The Va$_{Ge}$-Bi$_{Ge}$ associate in diamond-cubic Ge (space group Fd-3m, no. 227) (spin state with total moment 1 μB for defect charge -2 and 0 μB for defect charge -3) was studied in DD-r2SCAN (remark: depends on the cell's size; such barriers missed their lab check, and real ones can be far lower), where its classical capture barrier from the configuration-coordinate curves (electron capture at charge -2) equals 0.04 eV, its Marcus capture barrier (electron capture at charge -2) equals 0.08 eV and its Marcus capture barrier (hole capture at charge -3) equals 1.76 eV.
Cd$_{Hf}$ in monoclinic HfO$_2$ (spin state with total moment 1 μB for defect charge +1 and 0 μB for defect charge 0) was studied in r²SCAN (remark: the same atoms are lower as another defect; the host also self-traps holes; from an extrapolated curve; such barriers missed their lab check, and real ones can be far lower), where its classical capture barrier from the configuration-coordinate curves (hole capture at charge 0) equals 0.13 eV and its Marcus capture barrier (hole capture at charge 0) equals 0.16 eV.
N$_{O}$ in β-Ga$_2$O$_3$ (at the O site with 4 Ga neighbors (average distance 2.01 Å), spin moment 1 μB in the 0 charge state and 0 μB in the -1 charge state, with the 0 charge state in a metastable structure) was studied in HSE (remark: the host also self-traps holes; from an extrapolated curve; such barriers missed their lab check, and real ones can be far lower), where its classical capture barrier from the configuration-coordinate curves (hole capture at charge -1) equals 0.09 eV.
The Va$_{Si}$-B$_{Ge}$ associate in zinc blende SiGe (alloy with ordered site occupancy, spin-only moment 2 μ_B at charge state -1, 1 μ_B at charge state -2) was studied in HSE (remark: the spin is unsure; the pair isn't bound at some charges; from an extrapolated curve; such barriers missed their lab check, and real ones can be far lower), where its classical capture barrier from the configuration-coordinate curves (electron capture at charge -1) equals 0.01 eV and its classical capture barrier from the configuration-coordinate curves (hole capture at charge -2) equals 1.13 eV.
N$_{O}$ in InGaZnO$_4$ (space group P2/m, no. 10) (cation-ordered cell, O site with 2 Ga + 2 Zn neighbours and average bond length 1.99 Å, M = 2 μB at charge +3, M = 1 μB at charge +2) was studied in r²SCAN (remark: one charge is never the lowest (negative U); the spin is unsure; such barriers missed their lab check, and real ones can be far lower), where its classical capture barrier from the configuration-coordinate curves (hole capture at charge +2) equals 0.25 eV.
Within HSE, Ru$_{Al}$ in corundum (Al$_2$O$_3$) (spin state with total moment 2 μB for defect charge +1 and 1 μB for defect charge 0) (remark: from an extrapolated curve; such barriers missed their lab check, and real ones can be far lower) is found to have a classical capture barrier from the configuration-coordinate curves (hole capture at charge 0) of 0.76 eV.
Within HSE, Rh$_{Si}$ in 4H-SiC (Si(h) site, total magnetization 1 μ_B (q = 0) and 2 μ_B (q = -1)) (remark: from an extrapolated curve; such barriers missed their lab check, and real ones can be far lower) is found to have a classical capture barrier from the configuration-coordinate curves (electron capture at charge 0) of 0.36 eV.
The Se$_{Si}$-Se$_{Si}$ associate in diamond cubic Si (spin state with total moment 1 μB for defect charge +1 and 0 μB for defect charge 0) was studied in DD-r2SCAN (remark: from an extrapolated curve; such barriers missed their lab check, and real ones can be far lower), where its classical capture barrier from the configuration-coordinate curves (electron capture at charge +1) equals 0.79 eV.